Simulation summary

formula, case, method, remark, core-level Ga 2p binding-energy shift (relative to its element's mean in the defect-free film) [eV]
Ga₂O₃ (amorphous), "Ga atom (with a share of the trapped electrons; neighbours O at 1.86, 1.92 and 1.94 Å; nearest metal Ga at 2.41 Å; 2.48 Å from the defect) at interstitial H (charge -1; as a hydroxyl; nearest metals Ga at 2.5 Å, Ga at 2.6 Å, Ga at 2.6 Å, Ga at 2.7 Å and Ga at 3.0 Å)", HSE06 ΔSCF on r²SCAN geometries, "not checked against measurements; a learned potential made the glass; metals trap two of the electrons, and in HSE06 such forms are almost never as stable as charge +1; without the cell's charged background, about 0.2 eV higher per unit of positive charge", -0.46
underdense amorphous InGaZnO₄ of density 4.75 g/cm³, "Ga atom (neighbours O at 1.84, 1.86 and 1.87 Å; H at 1.57 Å; nearest metal Zn at 3.14 Å; 1.57 Å from the defect) at an O vacancy holding one H (charge -1; as H on metal; the missing O was bonded to 2 In, 1 Ga and 1 Zn; nearest metals Zn at 2.1 Å, Ga at 2.2 Å, In at 2.6 Å, Ga at 3.2 Å and In at 3.2 Å)", r²SCAN ΔSCF, "not checked against measurements; a learned potential made the glass; it may ionize in a larger cell; metals trap two of the electrons, and in HSE06 such forms are almost never as stable as charge +1; includes a lasting rearrangement of the glass; without the cell's charged background, about 0.2 eV higher per unit of positive charge", -0.23